| crystal | symmetry | system | functional | remark | result |
|---|---|---|---|---|---|
| (1 0 0)-oriented CaZnGa₃ surface | I4mm, no. 107 | 8.3 Å thick layer | r2SCAN+SOC | - | density of states within about 0.2 eV of the Fermi level 0.415 states/eV per atom |
| (0001)-oriented hexagonal close-packed Ba surface | - | 3.6 Å thick layer | DFT-PBEsol | - | density of states within about 0.2 eV of the Fermi level 4.296 states/eV per atom |
| (1 0 1)-oriented Ti₅WRu₄ surface | P4/mmm, no. 123 | 9.0 Å thick layer | HSE12 | - | density of states within about 0.2 eV of the Fermi level 0.284 states/eV per atom |
| (1 1 0)-oriented ScNiAl₄ surface | P2₁/m, no. 11 | 3.8 Å thick layer | DFT (r2SCAN) | doubtful | density of states within about 0.2 eV of the Fermi level 0.622 states/eV per atom |
| (1 1 0)-oriented Mn₄Fe₂PtNi₃ surface | P4mm, no. 99 | 6.0 Å thick layer | DFT (r2SCAN) | - | density of states within about 0.2 eV of the Fermi level 0.691 states/eV per atom; spin polarisation near the Fermi level -51.53 %; largest spin moment on one atom 4.011 μB |
| TiWCr₂N₂ | P4mm, no. 99 | - | DFT-PBEsol | - | density of states within about 0.2 eV of the Fermi level 0.421 states/eV per atom; shear modulus (Hill average) 183.0 GPa; Young's modulus (Hill average) 460.5 GPa; elastic constant C11 574.3 GPa; elastic constant C12 269.6 GPa; elastic constant C13 151.9 GPa |
| (101̄0)-oriented La₃Pt₂NiIn₃ surface | P6̄2m, no. 189 | 13.1 Å thick layer | DFT-PBEsol | - | density of states within about 0.2 eV of the Fermi level 0.832 states/eV per atom |
| Pb₈Te | I4/mmm, no. 139 | - | hybrid DFT (HSE06) | - | density of states within about 0.2 eV of the Fermi level 0.521 states/eV per atom |
| RuH | Fm-3m | (110) surface, 5.6 Å film | DFT (r2SCAN) | - | density of states within about 0.2 eV of the Fermi level 0.693 states/eV per atom |
| IrCo2Pt | P4/nmm | - | DFT-PBEsol | - | density of states within about 0.2 eV of the Fermi level 1.467 states/eV per atom; spin polarisation near the Fermi level -4.63 %; shear modulus (Hill average) 128.7 GPa; Young's modulus (Hill average) 331.4 GPa; elastic constant C11 373.4 GPa; elastic constant C12 219.1 GPa |
| (1 0 0)-oriented Pd₁₃Sn₂ surface | P1̄, no. 2 | 9.0 Å thick layer | HSEsol | - | density of states within about 0.2 eV of the Fermi level 0.525 states/eV per atom |
| (101̄0)-oriented HfNiAuAl surface | P3̄m1, no. 164 | 7.3 Å thick layer | TM | - | density of states within about 0.2 eV of the Fermi level 0.670 states/eV per atom |
| Sc₃SnO | P4/mbm, no. 127 | - | DFT-PBEsol | - | density of states within about 0.2 eV of the Fermi level 0.874 states/eV per atom; shear modulus (Hill average) 40.51 GPa; Young's modulus (Hill average) 107.7 GPa; elastic constant C11 185.1 GPa; elastic constant C12 67.32 GPa; elastic constant C13 87.16 GPa |
| (1 0 0)-oriented ScRu₄Sn₆ surface | I4̄2m, no. 121 | 10.2 Å thick layer | DFT-PBEsol | - | density of states within about 0.2 eV of the Fermi level 0.648 states/eV per atom |
| PtNi₄ | I4/m, no. 87 | - | DFT (LDA) | - | density of states within about 0.2 eV of the Fermi level 1.619 states/eV per atom; spin polarisation near the Fermi level -69.19 %; largest spin moment on one atom 0.611 μB |
| Sc4Pt2AgZn | R-3m | - | DFT-PBEsol | - | density of states within about 0.2 eV of the Fermi level 0.659 states/eV per atom; shear modulus (Hill average) 40.70 GPa; Young's modulus (Hill average) 109.7 GPa; elastic constant C11 182.9 GPa; elastic constant C12 93.68 GPa; elastic constant C13 84.72 GPa |